formula  space group  case  theory  remark  result
3C-SiC  F-43m, #216  lithium replacing carbon, 1×10²⁰ cm⁻³ defects in the +3 charge state, Li displaced on relaxation into an interstitial–vacancy-like pair, without phonon–carrier scattering  PBEsol (partly with r2SCAN force constants) + T-matrix and Boltzmann transport  the same calculation in r2SCAN missed its lab check on dopants that give free carriers; the defect's scattering is probably a little low; may not be converged in the phonon mesh; from a small supercell, whose images affect the defect strongly  lattice thermal conductivity at room temperature with defect scattering from force-constant changes only 191 W/m·K
wurtzite GaN  P63mc  interstitial B, charge +3, no free-carrier scattering, 1e20 defects/cm³, averaged over directions  PBEsol (partly with r2SCAN force constants) + T-matrix and Boltzmann transport  the same calculation in r2SCAN missed its lab check on dopants that give free carriers; the defect's scattering is probably a little low; from a small supercell, whose images affect the defect strongly; rough, as an atom is too loosely held to be harmonic; the force constants are rough  lattice thermal conductivity at room temperature with a boundary scattering length of 20 nm 13.2 W/m·K; lattice thermal conductivity at room temperature with a boundary scattering length of 100 nm 23.7 W/m·K; lattice thermal conductivity at room temperature with a boundary scattering length of 1000 nm 32.2 W/m·K
β-Ga2O3  C2/m, #12  zinc replacing gallium, tetrahedrally coordinated Ga site, q = -1, without scattering by free carriers, orientation-averaged  PBEsol (partly with r2SCAN force constants) + T-matrix and Boltzmann transport  the same calculation in r2SCAN missed its lab check on dopants that give free carriers; the defect's scattering is probably a little low  lattice contribution to the thermal conductivity at room temperature with 1 × 10¹⁷ defects per cm³ 17.0 W/m·K; κL at room temperature with 1 × 10¹⁸ defects/cm³ 17.0 W/m·K; κph (T = 300 K, n_def = 1 × 10¹⁹ cm⁻³) 16.9 W/m·K; phonon thermal conductivity at room temperature and a defect density of 1 × 10²⁰ cm⁻³ 16.1 W/m·K; phonon heat conductivity for 1 × 10²¹ defects per cubic centimeter at room temperature 12.2 W/m·K
ZB InP  -  arsenic replacing indium, q = +2, without phonon-carrier scattering  PBEsol (partly with r2SCAN force constants) + T-matrix and Boltzmann transport  the same calculation in r2SCAN missed its lab check on dopants that give free carriers; the defect's scattering is probably a little low  lattice contribution to the thermal conductivity at room temperature with 1 × 10¹⁷ defects per cm³ 51.0 W/m·K; κL at room temperature with 1 × 10¹⁸ defects/cm³ 50.3 W/m·K; κph (T = 300 K, n_def = 1 × 10¹⁹ cm⁻³) 44.5 W/m·K; phonon thermal conductivity at room temperature and a defect density of 1 × 10²⁰ cm⁻³ 27.6 W/m·K; phonon heat conductivity for 1 × 10²¹ defects per cubic centimeter at room temperature 13.6 W/m·K
alpha-Al2O3  R-3c  C on O's site, charge -2, no free-carrier scattering, 1e20 defects/cm³  PBEsol (partly with r2SCAN force constants) + T-matrix and Boltzmann transport  the same calculation in r2SCAN missed its lab check on dopants that give free carriers; the defect's scattering is probably a little low; the change in the bonds probably reaches beyond the atoms calculated  phonon thermal conductivity normal to the c-axis at room temperature 31.3 W/m·K; c-axis lattice thermal conductivity κL at room temperature 31.9 W/m·K
cubic AlAs  -  lanthanum replacing aluminum, charge-neutral  HSE06 (partly with r2SCAN force constants) + T-matrix and Boltzmann transport  the same calculation in r2SCAN missed its lab check; from a small supercell, whose images affect the defect strongly  lattice contribution to the thermal conductivity at room temperature with 1 × 10¹⁷ defects per cm³ 99.2 W/m·K; κL at room temperature with 1 × 10¹⁸ defects/cm³ 93.3 W/m·K; κph (T = 300 K, n_def = 1 × 10¹⁹ cm⁻³) 67.3 W/m·K; phonon thermal conductivity at room temperature and a defect density of 1 × 10²⁰ cm⁻³ 25.8 W/m·K; phonon heat conductivity for 1 × 10²¹ defects per cubic centimeter at room temperature 7.13 W/m·K
rhombohedral ZnInGaO4  R3m, #160  boron replacing indium, ordered structural model, 1×10²⁰ neutral defects per cm³, boron displaced from the lattice site on relaxation, like an interstitial with an adjacent vacancy  r2SCAN + T-matrix and Boltzmann transport  this method missed its lab check; the real, disordered material conducts heat much less well  phonon thermal conductivity normal to the c-axis at room temperature 18.3 W/m·K; c-axis lattice thermal conductivity κL at room temperature 15.4 W/m·K
baddeleyite-type HfO2  -  carbon replacing hafnium, charge state -4, off-site C (interstitial–vacancy-like), free-carrier scattering neglected, defect concentration 1×10²⁰ cm⁻³, directionally averaged  r2SCAN + T-matrix and Boltzmann transport  this method missed its lab check on dopants that give free carriers; the defect's scattering is probably a little low; the host's anharmonic force constants fit less well than usual  lattice thermal conductivity at room temperature with a boundary scattering length of 20 nm 4.02 W/m·K; lattice thermal conductivity at room temperature with a boundary scattering length of 100 nm 5.56 W/m·K; lattice thermal conductivity at room temperature with a boundary scattering length of 1000 nm 7.44 W/m·K
zinc-blende GaAs  F-43m  interstitial H, charge -1, no free-carrier scattering  HSE06 (partly with r2SCAN force constants) + T-matrix and Boltzmann transport  the same calculation in r2SCAN missed its lab check on dopants that give free carriers; the defect's scattering is probably a little low; from a small supercell, whose images affect the defect strongly  lattice contribution to the thermal conductivity at room temperature with 1 × 10¹⁷ defects per cm³ 46.1 W/m·K; κL at room temperature with 1 × 10¹⁸ defects/cm³ 45.4 W/m·K; κph (T = 300 K, n_def = 1 × 10¹⁹ cm⁻³) 40.6 W/m·K; phonon thermal conductivity at room temperature and a defect density of 1 × 10²⁰ cm⁻³ 25.6 W/m·K; phonon heat conductivity for 1 × 10²¹ defects per cubic centimeter at room temperature 10.7 W/m·K
diamond-cubic Ge  -  aluminum at an interstitial site, 1E20 defects/cc, defect charge +1, free-carrier scattering off  PBEsol (partly with r2SCAN force constants) + T-matrix and Boltzmann transport  the same calculation in r2SCAN missed its lab check on dopants that give free carriers; from a small supercell, whose images affect the defect strongly; the host's gap nearly or wholly closes in this functional  lattice thermal conductivity at room temperature with a boundary scattering length of 20 nm 5.52 W/m·K; lattice thermal conductivity at room temperature with a boundary scattering length of 100 nm 10.3 W/m·K; lattice thermal conductivity at room temperature with a boundary scattering length of 1000 nm 18.7 W/m·K
cubic BAs  F-43m  interstitial Li, charge +1, no free-carrier scattering, 1e20 defects/cm³  r2SCAN + T-matrix and Boltzmann transport  this method missed its lab check on dopants that give free carriers  κL (300 K, massless defect, IFC perturbation only) 333 W/m·K
zinc-blende BP  F-43m  Zr on B's site, charge +1, Zr relaxed off the site, no free-carrier scattering, 1e20 defects/cm³  HSE06 (partly with r2SCAN force constants) + T-matrix and Boltzmann transport  the same calculation in r2SCAN missed its lab check on dopants that give free carriers; from a small supercell, whose images affect the defect strongly  phonon thermal conductivity at room temperature with the defect's mass mismatch but unchanged force constants 166 W/m·K; lattice thermal conductivity at room temperature with defect scattering from force-constant changes only 195 W/m·K
diamond (C)  -  potassium at a substitutional site, defect conc. 1E20/cm3, q = +1, 2 unpaired e⁻, excl. free-carrier scattering  HSE06 (partly with r2SCAN force constants) + T-matrix and Boltzmann transport  the same calculation in r2SCAN missed its lab check on dopants that give free carriers; leaves out scattering by the defect's spin or reorientation; from a small supercell, whose images affect the defect strongly; rough, as it relaxed to another structure than r2SCAN's; that move may be an artifact of one k-point  lattice thermal conductivity at room temperature with a boundary scattering length of 20 nm 62.1 W/m·K; lattice thermal conductivity at room temperature with a boundary scattering length of 100 nm 164 W/m·K; lattice thermal conductivity at room temperature with a boundary scattering length of 1000 nm 311 W/m·K
zinc-blende GeSi  F-43m  Pt on Ge's site, ordered model, neutral  PBEsol (partly with r2SCAN force constants) + T-matrix and Boltzmann transport  the same calculation in r2SCAN missed its lab check; rough, as its electronic state depends on the k-points; the real, disordered material conducts heat much less well; rough, as an atom is too loosely held to be harmonic; the force constants are rough  lattice contribution to the thermal conductivity at room temperature with 1 × 10¹⁷ defects per cm³ 104 W/m·K; κL at room temperature with 1 × 10¹⁸ defects/cm³ 92.2 W/m·K; κph (T = 300 K, n_def = 1 × 10¹⁹ cm⁻³) 56.8 W/m·K; phonon thermal conductivity at room temperature and a defect density of 1 × 10²⁰ cm⁻³ 17.8 W/m·K; phonon heat conductivity for 1 × 10²¹ defects per cubic centimeter at room temperature 3.25 W/m·K
cassiterite (SnO2)  -  tantalum replacing tin, 1E20 defects/cc, defect charge +1, free-carrier scattering off  PBEsol (partly with r2SCAN force constants) + T-matrix and Boltzmann transport  the same calculation in r2SCAN missed its lab check on dopants that give free carriers; the defect's scattering is probably a little low  phonon thermal conductivity normal to the c-axis at room temperature 26.6 W/m·K; c-axis lattice thermal conductivity κL at room temperature 38.3 W/m·K
zinc-blende GaP  F-43m, #216  sulfur replacing phosphorus, 1E20 defects/cc, defect charge +1, free-carrier scattering off  HSE06 (partly with r2SCAN force constants) + T-matrix and Boltzmann transport  the same calculation in r2SCAN missed its lab check on dopants that give free carriers  phonon thermal conductivity at room temperature with the defect's mass mismatch but unchanged force constants 114 W/m·K